We ran r2SCAN on GdScS3 [#62] and found that its mean spins with what they induce (Gd) is 7 μB.
When Ca4YMg5 [#123] is calculated with r2SCAN, the mean spins with what they induce (Y) is 0.34 μB.
When BaCoV2O8 [#147] is calculated with r2SCAN+U, the mean spins with what they induce (Co) is 1 μB.
When Ni2RuIr2 [#71] is calculated with r2SCAN, the mean spins with what they induce (Ni) is 0.67 μB.
We ran r2SCAN on Sc8CoAu2 [#12] and found that its mean spins with what they induce (Co) is 0.96 μB.
When Sr2MnTaO6 [#139] is calculated with r2SCAN+U, the mean spins with what they induce (Mn) is 4 μB.
When Tl3Cd2MnF9 [#164] is calculated with r2SCAN+U, the mean spins with what they induce (Mn) is 5 μB.
When weberite Na2MnGaF7 is calculated with r2SCAN+U, the mean spins with what they induce (Mn) is 5 μB.
We ran r2SCAN+U on Zn2NiTeO6 [#15] and found that its mean spins with what they induce (Ni) is 2 μB.
We ran r2SCAN on AgCrZrS4 [#10] and found that its mean spins with what they induce (Cr) is 3 μB.
We ran r2SCAN on Sr4Fe3IrO12 [#83] and found that its mean spins with what they induce (Ir) is 2.8 μB.
When CoPdZn2 [#123] is calculated with r2SCAN, the mean spins with what they induce (Co) is 1.49 μB.
When FeRhGa2 [#123] is calculated with r2SCAN (remark: With all its spins parallel, the crystal lies 61 meV per spin above this order in r2SCAN, which is far less than in the model. So its spins don't follow the model, and none of these values can be relied on), the mean spins with what they induce (Fe) is 2.04 μB.
When PbFe2I8 [#12] is calculated with r2SCAN+U+rVV10, the mean spins with what they induce (Fe) is 5 μB.
When BiScIrO6 [#163] is calculated with r2SCAN, the mean spins with what they induce (Ir) is 2.62 μB.
When RbEuCl3 [#161] is calculated with r2SCAN+U, the mean spins with what they induce (Eu) is 6.97 μB.